{"compound": "TaSn2", "space_group": "I4/mcm", "method": "r²SCAN", "length of lattice vector a [angstrom]": 6.940, "cell parameter along the c axis [angstrom]": 5.551}
{"compound": "SiC2N4", "space_group": "Pn-3m", "system": "W_Si center, 1/8 substitution", "method": "r²SCAN", "net spin magnetization integrated over the cell [Bohr magnetons]": 2, "maximum local spin moment [Bohr magnetons]": 0.748}
{"compound": "Ce2NiGa10", "space_group": "I4/mmm", "system": "neutral Ga interstitial, 26-atom cell", "method": "r²SCAN", "remark": "doubtful: the cells may be in different spin or electronic states, so their differences needn't come from the stated change", "electronic DOS in a window of about ±0.4 eV centered on the Fermi energy [states/eV per atom]": 0.487, "spin polarisation of the electronic states near the Fermi level [%]": 38.88, "net spin magnetization integrated over the cell [Bohr magnetons]": 4.582, "maximum local spin moment [Bohr magnetons]": 1.042}
{"compound": "TaNbW2Mo4", "space_group": "P2/m", "method": "r²SCAN", "V/N [Å3/atom]": 16.2}
{"compound": "Li2SrSnSe4", "space_group": "I-42m", "method": "PBEsol", "calculated largest energy gap near the Fermi level [eV]": 1.530, "calculated HOMO-LUMO gap [eV]": 1.530}
{"compound": "InGa6As4Sb3", "space_group": "P1", "method": "r²SCAN", "length of lattice vector a [angstrom]": 4.193, "b lattice parameter [angstrom]": 7.271, "cell parameter along the c axis [angstrom]": 12.54}
{"compound": "Ba5Ag2Sn", "space_group": "Fmmm", "system": "neutral V_Ag center (site 1 of 2), vs. pure elements, 32 atoms/cell", "method": "WC", "remark": "doubtful: it includes the strain energy of another functional's geometry", "energy of formation [eV]": 1.39}
{"compound": "PdAl2", "space_group": "Fm-3m", "system": "Li_Pd center, 1/8 substitution", "method": "AM05", "electronic DOS in a window of about ±0.4 eV centered on the Fermi energy [states/eV per atom]": 0.390}
{"compound": "MgFeCr3AlO8", "space_group": "R3m", "method": "PBEsol", "remark": "not the ground state", "electronic DOS in a window of about ±0.4 eV centered on the Fermi energy [states/eV per atom]": 0.232, "spin polarisation of the electronic states near the Fermi level [%]": -77.47, "maximum local spin moment [Bohr magnetons]": 3.317}
{"compound": "TaNbMoAl9", "space_group": "Cm", "system": "neutral V_Al center (next to 8 Al, 1 Mo and 3 Nb), vs. pure elements, 36 atoms/cell", "method": "r²SCAN", "energy of formation [eV]": 2.00}
{"compound": "HfZr6In", "space_group": "P-6m2", "system": "Ta_Zr center (site 1 of 2), 8.33% Ta doping", "method": "revTPSS", "electronic DOS in a window of about ±0.4 eV centered on the Fermi energy [states/eV per atom]": 1.026}
{"compound": "Y4PdNi", "space_group": "C2/c", "system": "(001) surface, 10.2 Å thick layer", "method": "PET-OMat-S (machine-learned potential)", "E_surf [J/m^2]": 0.88}
{"compound": "VMoTaO6", "space_group": "P-421m", "system": "(101) surface, 8.3 Å thick layer", "method": "r²SCAN", "mean nearest-neighbour distance [angstrom]": 1.856, "film thickness (nucleus to nucleus) [angstrom]": 7.684, "smallest interatomic separation [angstrom]": 1.801}
{"compound": "MgNiN", "space_group": "P4/mmm", "system": "(110) surface, 11.0 Å thick layer", "method": "PBEsol", "E_surf [J/m^2]": 0.86}
{"compound": "Cu2CrS4", "system": "neutral V_Cr center in a sheet, 28-atom simulation cell", "method": "r²SCAN", "ionization potential (IP) [eV]": 5.72}
{"compound": "LaFeAl11", "space_group": "P-1", "system": "neutral Al_i center, vs. pure elements, 26 atoms/cell", "method": "PBEsol", "energy of formation [eV]": 2.23}
{"compound": "Mg2LaInSi", "space_group": "I4mm", "method": "PET-OMAD-S (machine-learned potential)", "stiffness matrix element C44 [GPa]": 32.36, "Voigt-Reuss-Hill Poisson ratio ν_VRH": 0.290, "longitudinal wave velocity of the polycrystalline aggregate [km/s]": 4.441, "polycrystalline transverse sound velocity [km/s]": 2.415, "Debye temperature derived from elastic moduli [K]": 280.6}
{"compound": "Nb3WMo2", "space_group": "Cm", "system": "(010) surface, 9.6 Å thick layer", "method": "BEEF-vdW", "WF [eV]": 4.11}
{"compound": "TiGeO4", "space_group": "I-4m2", "system": "(100) surface, 3.7 Å film", "method": "r²SCAN", "ionization potential (IP) [eV]": 8.46}
{"compound": "Mg4Rh3Ni", "space_group": "R-3m", "system": "neutral Rh_Ni center, 32-atom simulation cell", "method": "r²SCAN", "electronic DOS in a window of about ±0.4 eV centered on the Fermi energy [states/eV per atom]": 0.542}
{"compound": "TaNbMo2As8", "space_group": "Pm", "method": "HSE06", "heat of formation [eV per atom]": -0.47}
{"compound": "TiMo", "space_group": "Pmmn", "system": "(010) surface, 14.1 Å thick layer", "method": "WC", "WF [eV]": 2.94}
{"compound": "ScCo2NiC", "space_group": "P4/mmm", "system": "neutral Co_Sc center, 30-atom simulation cell", "method": "r²SCAN", "electronic DOS in a window of about ±0.4 eV centered on the Fermi energy [states/eV per atom]": 0.606, "spin polarisation of the electronic states near the Fermi level [%]": -32.96, "net spin magnetization integrated over the cell [Bohr magnetons]": 20.14, "maximum local spin moment [Bohr magnetons]": 2.189}
{"compound": "Cu2ZnSnSe2Te2", "space_group": "Fmm2", "system": "neutral V_Se center, 32-atom simulation cell", "method": "r²SCAN", "mean outward NN displacement Δr around the defect [angstrom]": 0.373, "greatest distance moved by any host atom [angstrom]": 0.700}
{"compound": "TlCuMnSe2", "space_group": "I-4m2", "system": "Al_Mn center, 1/5 substitution", "method": "r2SCAN+rVV10", "remark": "not the ground state", "substitutional energy [eV]": 0.55}
{"compound": "BaB6", "space_group": "Pm-3m", "system": "(311) surface, 5.1 Å thick layer", "method": "HSE12s", "remark": "doubtful: it includes the strain energy of another functional's geometry", "E_surf [J/m^2]": 2.25}
{"compound": "Zr2WCr2Mo", "space_group": "C2/m", "method": "TM", "electronic DOS in a window of about ±0.4 eV centered on the Fermi energy [states/eV per atom]": 0.707, "mixing energy relative to Zr2WMo3 and Zr2WCr3 in the R-3m structure [meV per atom]": 10.25}
{"compound": "MnAuO3", "space_group": "P21/m", "method": "PBEsol", "remark": "not the ground state", "Debye temperature derived from elastic moduli [K]": 321.5}
{"compound": "BaNi2Ga2", "space_group": "I4/mmm", "system": "neutral V_Ni center, vs. pure elements, 25 atoms/cell", "method": "PBEsol", "energy of formation [eV]": 0.16}
{"compound": "Pt2Au3Ag2", "space_group": "C2/m", "system": "(100) surface, 9.5 Å thick layer", "method": "r²SCAN", "mean nearest-neighbour distance [angstrom]": 2.740, "film thickness (nucleus to nucleus) [angstrom]": 8.335, "smallest interatomic separation [angstrom]": 2.718}
{"compound": "Fe2CoSn", "space_group": "F-43m", "system": "neutral Co_Sn center, 32-atom simulation cell", "method": "PBEsol", "electronic DOS in a window of about ±0.4 eV centered on the Fermi energy [states/eV per atom]": 0.764, "spin polarisation of the electronic states near the Fermi level [%]": -29.17, "net spin magnetization integrated over the cell [Bohr magnetons]": 46.35, "maximum local spin moment [Bohr magnetons]": 2.797}
{"compound": "RhCo8", "space_group": "I4/mmm", "system": "neutral Rh-on-Co antisite (next to 11 Co and 1 Rh), 27-atom cell", "method": "HISS", "remark": "doubtful: the cells may be in different spin or electronic states, so their differences needn't come from the stated change", "electronic DOS in a window of about ±0.4 eV centered on the Fermi energy [states/eV per atom]": 0.227, "spin polarisation of the electronic states near the Fermi level [%]": 1.22, "net spin magnetization integrated over the cell [Bohr magnetons]": 48.05, "maximum local spin moment [Bohr magnetons]": 2.225}